DFT results

intermetallic Ti2NbIn (space group Fm-3m), Mn atom occupying a Ti lattice site (MnTi), site fraction 1/16
functional: r2SCAN
remark: doubtful: the cells may be in different spin or electronic states, so their differences needn't come from the stated change
electronic density of states near the Fermi level (within about 0.4 eV): 0.815 states/eV per atom
spin polarization P close to the Fermi level: -0.37 %
total magnetic moment per cell: 2.806 μ_B

Ca2Au3InAl4 (space group P-4m2), Ge substituting for In, 1 in 4
functional: HSE06
electronic density of states near the Fermi level (within about 0.4 eV): 0.327 states/eV per atom

intermetallic RhPt2Ni2Al5 (space group P4/mmm), (110) face, thickness t = 6.2 Å
functional: PBEsol
remark: doubtful: the k-mesh, or the interpolation on it, may be too coarse
WF: 4.88 eV

Hg6AsP3Cl4 (space group P1)
functional: r2SCAN+D3(BJ)
E_form: -0.35 eV atom⁻¹

LaRh2P2 (space group I4/mmm), (100) surface, 8.3 Å film
functional: r2SCAN
WF: 4.05 eV

intermetallic Zr5RuFe4 (space group P4/mmm), (101) face, thickness t = 9.3 Å
functional: PET-OMat-S (machine-learned potential)
specific surface energy: 2.22 J m-2

NbW2S5Te (space group Cm), isolated sheet, 1L
functional: HSE06+D3(BJ)
calculated band-gap energy: 0.00 eV

TaNiGe (tantalum nickel germanide) (space group Pnma), (001) face, thickness t = 7.1 Å
functional: r2SCAN+rVV10
WF: 4.41 eV